Simulation summary

SrCu2GeS4 [I-42m]
functional: hybrid DFT (HSE06)
calculated least direct gap: 1.97 eV
calculated band gap with spin-orbit coupling: 1.97 eV
measured: SrCu2GeS4 (trigonal): band gap 2.8 eV

Mn6ZnGaN2 [P4/mmm], (100) surface
functional: DFT (r2SCAN)
surface energy: 1.24 J/m²